Computed values

- (100)-oriented Ta2NbO6 surface in P42/mnm, 9.9 Å film: HSE06 VBM depth below vacuum 5.43 eV
- CaMgO2, (010) film, about 9 Å thick, with Cd for the outermost Mg: r2SCAN VBM depth below vacuum 4.01 eV
- (100)-oriented RbGdTe4 surface in P4/nbm, 13.5 Å film: PBEsol VBM depth below vacuum 4.49 eV
- (100)-oriented Sr2ZnPAs surface in P21/m, 7.0 Å film: HSE06 VBM depth below vacuum 3.47 eV
- (100)-oriented CaAgAsO4 surface in I-4, 11.1 Å film: r2SCAN VBM depth below vacuum 5.95 eV
- Th2S2SeH2, As on the Se site (As_Se) in a sheet, 1 in 4: PBEsol+SOC VBM depth below vacuum 6.72 eV
- (11-20)-oriented HgSbAs surface in P3m1, 4.0 Å film: BEEF-vdW VBM depth below vacuum 4.75 eV
- (010)-oriented FeAs4 surface in C2/m, 11.2 Å film: HSE12s VBM depth below vacuum 5.15 eV
- GaSF, freestanding sheet: r2SCAN (remark: doubtful) VBM depth below vacuum 7.40 eV
- (11-20)-oriented ordered AlAs0.25Sb0.75 surface in P3m1, 10.6 Å film: EV93 VBM depth below vacuum 4.71 eV
- BaPdO3 in P63mc, (11-20) surface, 5.7 Å film: HSE06 VBM depth below vacuum 5.69 eV
- (010)-oriented MgCu2SiSe3Te surface in Cm, 12.2 Å film: PBEsol VBM depth below vacuum 5.52 eV